DFT results

LDA run on CaZnSi (P6₃/mmc), Cu substituting for Zn (CuZn), 1 in 8 (remark: doubtful: it includes the strain energy of another functional's geometry) finished: ΔE_sub = 0.07 eV
r²SCAN run on V6AlSn (Pm-3), Zn substituting for Al, 1 in 4 finished: ΔE_sub = 0.57 eV
PBEsol run on V₄Ni₅ (I4/mmm), Zn substituting for Ni (Zn_Ni) (next to 8 Ni and 4 V), 1 in 15 finished: ΔE_sub = 0.30 eV
PBEsol run on Pt₂NiZn (P4/mmm), Cu substituting for Ni (CuNi), 1 in 8 (remark: doubtful: the cells may be in different spin or electronic states, so their differences needn't come from the stated change) finished: ΔE_sub = -0.15 eV
HSE06 run on Nb₃Ir (Pm-3n), Cu substituting for Nb (CuNb), 1 in 24 (remark: doubtful: it includes the strain energy of another functional's geometry) finished: ΔE_sub = 1.64 eV
SevenNet-0 (machine-learned potential) run on IrPd₇ (Fm-3m), Co substituting for Ir (CoIr), 1 in 4 finished: ΔE_sub = -0.25 eV
PET-OMAD-S (machine-learned potential) run on La₂NiAl₄Ge₂ (I4/mmm), Ca substituting for La (CaLa), 1 in 8 finished: ΔE_sub = 0.35 eV
r²SCAN+SOC run on TlSe-type InGaSe₂ (I4/mcm), Hg substituting for Ga (HgGa), 1 in 8 (remark: doubtful: it includes the strain energy of another functional's geometry) finished: ΔE_sub = 1.77 eV
HSE06 run on In₂GaAl₃Sb₆ (P1), Ge substituting for Al (GeAl) (site 1 of 2), 1 in 9 (remark: doubtful) finished: ΔE_sub = 1.60 eV
LDA run on wurtzite GaAs (P6₃mc), In substituting for Ga (InGa), 1 in 18 (remark: doubtful: it includes the strain energy of another functional's geometry) finished: ΔE_sub = 0.39 eV
r²SCAN run on Ti₂InN MAX phase, Sn substituting for Ti (SnTi), 1 in 16 finished: ΔE_sub = 4.56 eV
HSE06 run on ScO2 (C2/m), P substituting for O (next to 4 Sc), 1 in 16 finished: ΔE_sub = 4.94 eV
SevenNet-l3i5 (machine-learned potential) run on Ti₂RuAu (P4/mmm), Ta substituting for Ti (TaTi), 1 in 16 finished: ΔE_sub = 0.71 eV
r²SCAN run on Ru₆CoAg (P4/mmm), Au substituting for Ag (AuAg), 1 in 4 finished: ΔE_sub = -0.80 eV
PBEsol run on Co₃Pd (P4/mmm), Ir substituting for Pd (IrPd), 1 in 8 finished: ΔE_sub = 0.20 eV
PBEsol run on Sr3CaSe4 (Pm-3m), Ba substituting for Sr, 1 in 12 finished: ΔE_sub = 0.29 eV
MACE-MPA-0 (machine-learned potential) run on cubic Laves phase TiCo₂, Mg substituting for Ti (MgTi), 1 in 8 finished: ΔE_sub = 0.81 eV
r²SCAN run on Cs₃RbS₂ (P-4m2), Se substituting for S (SeS), 1 in 16 finished: ΔE_sub = -0.10 eV
PET-MAD-S 1.6 (machine-learned potential) run on GaBPAs (R3m), Zn substituting for Ga (ZnGa), under -1.2% of biaxial strain in the (0001) plane (on the ordered crystal's own axes), 1 in 7 finished: ΔE_sub = 0.59 eV
HSE06 run on Ta₆GaSb (Pm-3), Mo substituting for Ta (MoTa), 1 in 24 (remark: doubtful: it includes the strain energy of another functional's geometry) finished: ΔE_sub = -0.17 eV
PBEsol run on RbGaSbH (P3m1), Bi substituting for Sb (BiSb), 1 in 9 finished: ΔE_sub = 0.28 eV
r²SCAN run on FeB (Cmcm), Mo substituting for Fe (MoFe), 1 in 12 (remark: doubtful: two programs disagree under PBEsol) finished: ΔE_sub = 0.10 eV
PET-MAD-S 1.6 (machine-learned potential) run on Ti6Al2O (Fm-3m), W substituting for Ti, 1 in 24 finished: ΔE_sub = 0.94 eV
HSE06 run on Ti₂GaC MAX phase (P6₃/mmc), B substituting for C (BC), 1 in 8 finished: ΔE_sub = 1.54 eV
SG4 run on Hf₃Zr₄TaN₈ (R-3m), Ti substituting for Zr (TiZr) (site 1 of 2), 1 in 8 finished: ΔE_sub = 0.44 eV
optB88-vdW run on Sc₂PAs (P4/mmm), Se substituting for As (SeAs), 1 in 8 finished: ΔE_sub = -1.08 eV
MACE-MPA-0 (machine-learned potential) run on Pb₇SSe₂Te₄ (P1), Bi substituting for Te (BiTe) (site 4 of 4), 1 in 8 finished: ΔE_sub = 1.34 eV
r²SCAN run on Ti₈Co₃Ag (P4/mmm), Cd substituting for Ag (CdAg), 1 in 4 (remark: doubtful) finished: ΔE_sub = -0.08 eV
PET-OMat-S (machine-learned potential) run on IrGe4 (P3121), Au substituting for Ir, 1 in 6 finished: ΔE_sub = 1.74 eV
optB88-vdW run on Au₂Sn₃ (R-3c), Pt substituting for Au (PtAu), 1 in 12 (remark: doubtful: it includes the strain energy of another functional's geometry) finished: ΔE_sub = -0.66 eV
r²SCAN run on Heusler MnRu₂Ga (Fm-3m), In substituting for Ga (InGa), 1 in 8 (remark: not the ground state) finished: ΔE_sub = 1.34 eV
r²SCAN+SOC run on ScTe (P63/mmc), In substituting for Sc, 1 in 16 (remark: doubtful: it includes the strain energy of another functional's geometry) finished: ΔE_sub = 2.20 eV